Relaxed structures from a DFT study of SiH3Cl adsorbed on Si-terminated TaSi2(10-12) precovered with 11.8 Si per nm²

They can include metastable forms and reference structures, such as a clean host or a free molecule. Learned potentials proposed many of the starting structures, and made any amorphous part.

A slab (ClH3Si79Ta27), relaxed in rev-vdW-DF2 with the first 45 atoms held:
110
Lattice="14.3049 0 0 -4.6427 10.6756 0 0 0 27.5" pbc="T T F"
Si 10.787 1.638 6
Si 6.519 2.264 6.038
Si -0.298 5.197 6
Si 9.74 5.822 6.038
Si 2.923 8.755 6
Si -1.344 9.381 6.038
Si 13.721 0.529 6.488
Si 2.636 4.087 6.488
Si 5.857 7.646 6.488
Ta 8.317 0.564 6.88
Si 4.068 1.101 6.86
Ta 11.538 4.123 6.88
Si 7.289 4.66 6.86
Ta 0.454 7.681 6.88
Si 10.509 8.218 6.86
Ta 0.257 3.004 7.31
Ta 3.478 6.563 7.31
Ta 6.698 10.121 7.31
Ta 1.67 0.107 7.74
Ta 4.891 3.665 7.74
Ta 8.112 7.224 7.74
Si 9.069 3.049 7.759
Si -2.015 6.607 7.759
Si 1.205 10.166 7.759
Si 12.182 1.921 8.132
Si 1.098 5.48 8.132
Si 4.319 9.038 8.132
Si 6.761 2.045 8.581
Si 2.493 2.671 8.62
Si 9.981 5.604 8.581
Si 5.714 6.229 8.62
Si -1.103 9.162 8.581
Si 8.935 9.788 8.62
Si 9.695 0.936 9.069
Si -1.389 4.494 9.069
Si 1.831 8.053 9.069
Si 0.042 1.508 9.442
Si 3.263 5.067 9.442
Si 6.483 8.625 9.442
Ta 4.291 0.971 9.461
Ta 7.512 4.53 9.461
Ta 10.733 8.088 9.461
Ta 10.536 3.411 9.891
Ta -0.548 6.97 9.891
Ta 2.672 10.528 9.891
Si 5.049 3.465 10.303
Si 8.243 7.004 10.287
Ta 4.081 7.637 10.334
Si -2.828 10.559 10.284
Ta 11.938 0.521 10.354
Ta 0.861 4.088 10.358
Si 8.185 2.293 10.718
Si 11.392 5.867 10.668
Si 0.306 9.413 10.699
Si 2.75 2.481 11.149
Si 5.97 6.019 11.135
Si 9.188 9.606 11.139
Si 12.787 3.1 11.199
Si 4.903 10.146 11.179
Si 1.688 6.649 11.286
Si 8.891 4.885 11.643
Si 5.674 1.347 11.653
Si -2.159 8.421 11.654
Ta 3.552 4.952 12.016
Ta 0.327 1.404 12.055
Si -0.738 5.5 12.135
Ta 6.768 8.495 12.096
Si 2.451 9.025 12.101
Si 10.364 1.936 12.15
Ta 9.718 7.377 12.333
Ta 3.224 0.228 12.36
Ta 6.519 3.802 12.416
Ta 11.106 4.499 12.839
Ta 7.857 0.885 12.93
Si 4.264 7.376 12.944
Ta 0.048 8.05 12.945
Si 12.124 0.298 13.015
Si 1.21 3.9 12.989
Si 4.194 2.652 13.226
Si -3.679 9.733 13.245
Si 7.401 6.18 13.295
Si 0.864 10.453 13.641
Si 12.885 2.661 13.658
Si 8.942 3.263 13.69
Si -2.443 6.874 13.704
Si 5.28 10.18 13.65
Si 1.929 1.702 14.195
Si 5.142 5.207 14.226
Si 8.478 8.716 14.341
Si 2.34 7.939 14.414
Si 0.191 5.851 14.493
Si 2.552 5.538 14.623
Si 9.337 6.374 14.741
Si 6.015 7.675 14.723
Si 13.91 0.51 14.771
Si 6.88 2.944 14.827
Si -1.274 9.8 14.764
Si -1.747 4.434 15.142
Si 3.761 9.678 15.445
Si 6.807 0.722 15.452
Si 3.714 2.601 15.551
Si 10.143 4.305 15.58
Si -1.26 7.594 15.588
H 10.786 1.324 15.824
Si 4.609 0.494 16.343
Si 4.007 4.829 16.366
Si 10.922 1.262 17.31
H 11.956 2.216 17.787
Cl 6.91 10.018 17.796
H 9.606 1.507 17.958

A slab (ClH3Si79Ta27), relaxed in rev-vdW-DF2 with the first 45 atoms held:
110
Lattice="14.3049 0 0 -4.6427 10.6756 0 0 0 27.5" pbc="T T F"
Si 10.787 1.638 6
Si 6.519 2.264 6.038
Si -0.298 5.197 6
Si 9.74 5.822 6.038
Si 2.923 8.755 6
Si -1.344 9.381 6.038
Si 13.721 0.529 6.488
Si 2.636 4.087 6.488
Si 5.857 7.646 6.488
Ta 8.317 0.564 6.88
Si 4.068 1.101 6.86
Ta 11.538 4.123 6.88
Si 7.289 4.66 6.86
Ta 0.454 7.681 6.88
Si 10.509 8.218 6.86
Ta 0.257 3.004 7.31
Ta 3.478 6.563 7.31
Ta 6.698 10.121 7.31
Ta 1.67 0.107 7.74
Ta 4.891 3.665 7.74
Ta 8.112 7.224 7.74
Si 9.069 3.049 7.759
Si -2.015 6.607 7.759
Si 1.205 10.166 7.759
Si 12.182 1.921 8.132
Si 1.098 5.48 8.132
Si 4.319 9.038 8.132
Si 6.761 2.045 8.581
Si 2.493 2.671 8.62
Si 9.981 5.604 8.581
Si 5.714 6.229 8.62
Si -1.103 9.162 8.581
Si 8.935 9.788 8.62
Si 9.695 0.936 9.069
Si -1.389 4.494 9.069
Si 1.831 8.053 9.069
Si 0.042 1.508 9.442
Si 3.263 5.067 9.442
Si 6.483 8.625 9.442
Ta 4.291 0.971 9.461
Ta 7.512 4.53 9.461
Ta 10.733 8.088 9.461
Ta 10.536 3.411 9.891
Ta -0.548 6.97 9.891
Ta 2.672 10.528 9.891
Si 5.05 3.465 10.303
Si 8.243 7.004 10.287
Ta 4.081 7.637 10.334
Si -2.828 10.559 10.284
Ta 11.938 0.521 10.355
Ta 0.861 4.088 10.357
Si 8.185 2.293 10.718
Si 11.392 5.867 10.669
Si 0.306 9.413 10.699
Si 2.75 2.481 11.149
Si 5.97 6.019 11.135
Si 9.188 9.606 11.139
Si 12.787 3.1 11.199
Si 4.903 10.146 11.179
Si 1.688 6.649 11.286
Si 8.891 4.885 11.643
Si 5.675 1.346 11.654
Si -2.159 8.421 11.654
Ta 3.552 4.952 12.016
Ta 0.327 1.404 12.055
Si -0.738 5.5 12.135
Ta 6.768 8.495 12.096
Si 2.451 9.025 12.101
Si 10.364 1.936 12.15
Ta 9.718 7.377 12.334
Ta 3.224 0.228 12.36
Ta 6.519 3.802 12.416
Ta 11.106 4.499 12.84
Ta 7.857 0.885 12.93
Si 4.264 7.377 12.944
Ta 0.048 8.05 12.945
Si 12.125 0.298 13.015
Si 1.212 3.9 12.989
Si 4.194 2.652 13.226
Si -3.679 9.733 13.245
Si 7.402 6.18 13.295
Si 0.864 10.453 13.642
Si 12.885 2.66 13.659
Si 8.941 3.265 13.689
Si -2.445 6.874 13.705
Si 5.28 10.181 13.65
Si 1.93 1.7 14.196
Si 5.14 5.207 14.226
Si 8.477 8.718 14.34
Si 2.339 7.941 14.415
Si 0.189 5.849 14.49
Si 2.55 5.541 14.624
Si 9.336 6.376 14.743
Si 6.015 7.672 14.723
Si 13.912 0.51 14.771
Si 6.88 2.943 14.827
Si -1.275 9.799 14.764
Si -1.748 4.432 15.144
Si 3.762 9.678 15.445
Si 6.806 0.721 15.452
Si 3.715 2.6 15.55
Si 10.142 4.305 15.581
Si -1.261 7.593 15.589
H 10.781 1.329 15.831
Si 4.609 0.493 16.342
Si 4.005 4.829 16.366
Si 10.913 1.262 17.317
H 11.949 2.211 17.799
Cl 6.896 10.015 17.798
H 9.595 1.507 17.961

A slab (ClH3Si79Ta27), relaxed in rev-vdW-DF2 with the first 45 atoms held:
110
Lattice="14.3049 0 0 -4.6427 10.6756 0 0 0 27.5" pbc="T T F"
Si 10.787 1.638 6
Si 6.519 2.264 6.038
Si -0.298 5.197 6
Si 9.74 5.822 6.038
Si 2.923 8.755 6
Si -1.344 9.381 6.038
Si 13.721 0.529 6.488
Si 2.636 4.087 6.488
Si 5.857 7.646 6.488
Ta 8.317 0.564 6.88
Si 4.068 1.101 6.86
Ta 11.538 4.123 6.88
Si 7.289 4.66 6.86
Ta 0.454 7.681 6.88
Si 10.509 8.218 6.86
Ta 0.257 3.004 7.31
Ta 3.478 6.563 7.31
Ta 6.698 10.121 7.31
Ta 1.67 0.107 7.74
Ta 4.891 3.665 7.74
Ta 8.112 7.224 7.74
Si 9.069 3.049 7.759
Si -2.015 6.607 7.759
Si 1.205 10.166 7.759
Si 12.182 1.921 8.132
Si 1.098 5.48 8.132
Si 4.319 9.038 8.132
Si 6.761 2.045 8.581
Si 2.493 2.671 8.62
Si 9.981 5.604 8.581
Si 5.714 6.229 8.62
Si -1.103 9.162 8.581
Si 8.935 9.788 8.62
Si 9.695 0.936 9.069
Si -1.389 4.494 9.069
Si 1.831 8.053 9.069
Si 0.042 1.508 9.442
Si 3.263 5.067 9.442
Si 6.483 8.625 9.442
Ta 4.291 0.971 9.461
Ta 7.512 4.53 9.461
Ta 10.733 8.088 9.461
Ta 10.536 3.411 9.891
Ta -0.548 6.97 9.891
Ta 2.672 10.528 9.891
Si 5.048 3.464 10.302
Si 8.244 7.004 10.287
Ta 4.082 7.638 10.335
Si -2.828 10.559 10.284
Ta 11.937 0.521 10.355
Ta 0.861 4.088 10.357
Si 8.185 2.293 10.718
Si 11.392 5.867 10.669
Si 0.306 9.413 10.7
Si 2.75 2.48 11.149
Si 5.97 6.019 11.135
Si 9.188 9.606 11.14
Si 12.787 3.102 11.198
Si 4.903 10.148 11.181
Si 1.688 6.65 11.287
Si 8.893 4.882 11.639
Si 5.674 1.347 11.652
Si -2.158 8.422 11.657
Ta 3.551 4.951 12.016
Ta 0.325 1.406 12.054
Si 10.366 1.938 12.15
Si -0.737 5.499 12.134
Ta 6.768 8.496 12.094
Si 2.452 9.025 12.104
Ta 9.721 7.376 12.334
Ta 3.223 0.228 12.361
Ta 6.518 3.801 12.412
Ta 11.105 4.501 12.841
Ta 7.855 0.886 12.932
Si 4.262 7.374 12.946
Ta 0.052 8.049 12.946
Si 12.128 0.293 13.018
Si 1.211 3.899 12.988
Si 4.192 2.651 13.228
Si 7.4 6.178 13.291
Si -3.68 9.735 13.251
Si 0.86 10.455 13.639
Si 12.881 2.658 13.654
Si 8.942 3.261 13.69
Si -2.437 6.874 13.707
Si 5.283 10.188 13.656
Si 1.924 1.7 14.196
Si 5.142 5.2 14.225
Si 8.473 8.705 14.329
Si 2.353 7.962 14.424
Si 0.195 5.844 14.488
Si 2.556 5.558 14.62
Si 9.353 6.335 14.721
Si 6.017 7.667 14.715
Si 13.907 0.507 14.779
Si 6.876 2.953 14.825
Si -1.271 9.796 14.766
Si -1.741 4.42 15.149
Si 6.792 0.733 15.45
Si 3.771 9.713 15.462
Si 3.708 2.601 15.552
Si 10.155 4.272 15.586
Si -1.251 7.588 15.59
Si 4.599 0.494 16.354
Si 4.007 4.832 16.363
H 7.394 9.675 17.379
H 7.863 7.293 17.734
Cl 10.213 9.011 17.682
Si 8.208 8.684 18.133
H 8.05 8.873 19.599

A slab (ClH3Si79Ta27), relaxed in rev-vdW-DF2 with the first 45 atoms held:
110
Lattice="14.3049 0 0 -4.6427 10.6756 0 0 0 27.5" pbc="T T F"
Si 10.787 1.638 6
Si 6.519 2.264 6.038
Si -0.298 5.197 6
Si 9.74 5.822 6.038
Si 2.923 8.755 6
Si -1.344 9.381 6.038
Si 13.721 0.529 6.488
Si 2.636 4.087 6.488
Si 5.857 7.646 6.488
Ta 8.317 0.564 6.88
Si 4.068 1.101 6.86
Ta 11.538 4.123 6.88
Si 7.289 4.66 6.86
Ta 0.454 7.681 6.88
Si 10.509 8.218 6.86
Ta 0.257 3.004 7.31
Ta 3.478 6.563 7.31
Ta 6.698 10.121 7.31
Ta 1.67 0.107 7.74
Ta 4.891 3.665 7.74
Ta 8.112 7.224 7.74
Si 9.069 3.049 7.759
Si -2.015 6.607 7.759
Si 1.205 10.166 7.759
Si 12.182 1.921 8.132
Si 1.098 5.48 8.132
Si 4.319 9.038 8.132
Si 6.761 2.045 8.581
Si 2.493 2.671 8.62
Si 9.981 5.604 8.581
Si 5.714 6.229 8.62
Si -1.103 9.162 8.581
Si 8.935 9.788 8.62
Si 9.695 0.936 9.069
Si -1.389 4.494 9.069
Si 1.831 8.053 9.069
Si 0.042 1.508 9.442
Si 3.263 5.067 9.442
Si 6.483 8.625 9.442
Ta 4.291 0.971 9.461
Ta 7.512 4.53 9.461
Ta 10.733 8.088 9.461
Ta 10.536 3.411 9.891
Ta -0.548 6.97 9.891
Ta 2.672 10.528 9.891
Si 5.05 3.464 10.304
Si 8.242 7.003 10.286
Ta 4.081 7.637 10.334
Si -2.828 10.56 10.284
Ta 11.938 0.521 10.354
Ta 0.862 4.088 10.357
Si 8.185 2.293 10.719
Si 11.392 5.867 10.668
Si 0.306 9.413 10.7
Si 2.751 2.48 11.15
Si 5.969 6.018 11.136
Si 9.188 9.607 11.139
Si 12.787 3.1 11.197
Si 4.904 10.146 11.177
Si 1.688 6.649 11.287
Si 8.891 4.883 11.642
Si 5.675 1.345 11.654
Si -2.157 8.421 11.653
Ta 3.551 4.951 12.017
Ta 0.327 1.405 12.058
Si -0.738 5.499 12.136
Ta 6.768 8.494 12.096
Si 2.45 9.026 12.102
Si 10.363 1.938 12.152
Ta 9.719 7.377 12.33
Ta 3.225 0.227 12.361
Ta 6.52 3.801 12.419
Ta 11.105 4.502 12.839
Ta 7.858 0.886 12.931
Si 4.261 7.375 12.944
Ta 0.049 8.049 12.946
Si 12.124 0.298 13.011
Si 1.208 3.9 12.991
Si 4.194 2.651 13.227
Si -3.677 9.73 13.247
Si 7.402 6.179 13.294
Si 5.279 10.18 13.647
Si 0.866 10.453 13.647
Si 12.883 2.664 13.653
Si 8.944 3.263 13.699
Si -2.442 6.875 13.703
Si 1.932 1.701 14.197
Si 5.138 5.206 14.226
Si 8.48 8.709 14.338
Si 2.337 7.935 14.414
Si 0.185 5.845 14.495
Si 2.547 5.537 14.63
Si 9.344 6.365 14.73
Si 6.016 7.67 14.717
Si 13.912 0.507 14.765
Si 6.874 2.936 14.826
Si -1.273 9.798 14.765
Si -1.754 4.424 15.148
Si 3.759 9.673 15.442
Si 6.81 0.718 15.461
Si 3.718 2.599 15.553
Si 10.138 4.301 15.588
Si -1.263 7.593 15.59
H 10.845 1.363 15.8
Si 4.61 0.491 16.345
Si 4.007 4.828 16.368
Si 11.178 0.996 17.208
H 6.873 10.223 17.294
H 12.277 1.849 17.731
Cl 9.484 1.355 18.353

A slab (ClH3Si79Ta27), relaxed in rev-vdW-DF2 with the first 45 atoms held:
110
Lattice="14.3049 0 0 -4.6427 10.6756 0 0 0 27.5" pbc="T T F"
Si 10.787 1.638 6
Si 6.519 2.264 6.038
Si -0.298 5.197 6
Si 9.74 5.822 6.038
Si 2.923 8.755 6
Si -1.344 9.381 6.038
Si 13.721 0.529 6.488
Si 2.636 4.087 6.488
Si 5.857 7.646 6.488
Ta 8.317 0.564 6.88
Si 4.068 1.101 6.86
Ta 11.538 4.123 6.88
Si 7.289 4.66 6.86
Ta 0.454 7.681 6.88
Si 10.509 8.218 6.86
Ta 0.257 3.004 7.31
Ta 3.478 6.563 7.31
Ta 6.698 10.121 7.31
Ta 1.67 0.107 7.74
Ta 4.891 3.665 7.74
Ta 8.112 7.224 7.74
Si 9.069 3.049 7.759
Si -2.015 6.607 7.759
Si 1.205 10.166 7.759
Si 12.182 1.921 8.132
Si 1.098 5.48 8.132
Si 4.319 9.038 8.132
Si 6.761 2.045 8.581
Si 2.493 2.671 8.62
Si 9.981 5.604 8.581
Si 5.714 6.229 8.62
Si -1.103 9.162 8.581
Si 8.935 9.788 8.62
Si 9.695 0.936 9.069
Si -1.389 4.494 9.069
Si 1.831 8.053 9.069
Si 0.042 1.508 9.442
Si 3.263 5.067 9.442
Si 6.483 8.625 9.442
Ta 4.291 0.971 9.461
Ta 7.512 4.53 9.461
Ta 10.733 8.088 9.461
Ta 10.536 3.411 9.891
Ta -0.548 6.97 9.891
Ta 2.672 10.528 9.891
Si 5.049 3.465 10.303
Si 8.242 7.004 10.286
Ta 4.081 7.637 10.334
Si -2.828 10.559 10.284
Ta 11.937 0.521 10.354
Ta 0.861 4.088 10.357
Si 8.186 2.293 10.719
Si 11.392 5.868 10.668
Si 0.306 9.412 10.701
Si 5.97 6.019 11.136
Si 9.188 9.606 11.138
Si 2.75 2.481 11.15
Si 12.787 3.102 11.199
Si 4.903 10.145 11.178
Si 1.687 6.65 11.289
Si 8.891 4.883 11.641
Si 5.675 1.347 11.652
Si -2.157 8.421 11.655
Ta 3.55 4.951 12.017
Ta 0.326 1.405 12.053
Si -0.738 5.499 12.136
Ta 6.769 8.496 12.097
Si 2.452 9.025 12.104
Si 10.365 1.938 12.152
Ta 9.72 7.377 12.329
Ta 3.223 0.228 12.362
Ta 6.519 3.803 12.416
Ta 11.104 4.502 12.838
Ta 7.856 0.887 12.933
Si 4.261 7.373 12.945
Ta 0.05 8.048 12.948
Si 12.127 0.298 13.013
Si 1.208 3.9 12.99
Si 4.194 2.653 13.228
Si -3.681 9.733 13.243
Si 7.402 6.181 13.295
Si 5.28 10.182 13.645
Si 0.861 10.454 13.639
Si 12.879 2.657 13.657
Si 8.943 3.263 13.696
Si -2.441 6.874 13.703
Si 1.925 1.702 14.197
Si 5.14 5.205 14.226
Si 8.485 8.71 14.342
Si 2.349 7.955 14.422
Si 0.186 5.841 14.497
Si 2.55 5.553 14.627
Si 9.351 6.358 14.728
Si 6.014 7.67 14.718
Si 13.914 0.513 14.767
Si 6.873 2.95 14.828
Si -1.274 9.799 14.767
Si -1.754 4.42 15.147
Si 6.792 0.729 15.451
Si 3.766 9.702 15.455
Si 3.71 2.603 15.552
Si 10.142 4.294 15.592
Si -1.26 7.591 15.59
H 10.765 1.288 15.958
Si 4.599 0.495 16.353
Si 4.004 4.833 16.367
H 6.789 9.971 17.217
Si 10.997 0.715 17.319
H 9.778 0.865 18.157
Cl 12.526 1.802 18.21
